low-cristobalite SiO$_{2}$(101) carrying 4.9 single silanol (≡Si–OH) sites per nm², etch step (*O)SiF3 + FNO(g) → *ONO + SiF4(g) (FNO breaking the last Si-O back bond; once the site has reacted with 2 HF), 1.63 nm² slab model
functional: HSE06-D3(BJ)//r²SCAN+rVV10 with a ωB97M-V cluster correction
remark: r2SCAN+rVV10 missed its lab check on barriers; a lower path may exist; the saddle may be that of another motion
energy barrier from the adsorbed reactants to the transition state: 0.59 eV
ΔE‡ measured from the separated reactants: 0.17 eV
ΔE‡_rev (adsorbed products → TS): 0.34 eV

H-covered Ge(111), reaction GeH4(g) + H* → GeH3* + H2(g) (exchange with a surface group; the molecule's Ge atom gives one of its own H atoms to the leaving group, and takes the surface's) at a surface Ge atom, 1.25 nm² cell
functional: HSE06-D3(BJ)//r²SCAN+rVV10
remark: not checked against measurements
activation barrier from the adsorbed state: 2.14 eV
apparent barrier referenced to separated reactants: 1.93 eV
ΔE‡_rev (adsorbed products): 2.52 eV
overall kinetic barrier for reaction and desorption (largest cumulative climb between any state and a later one): 2.14 eV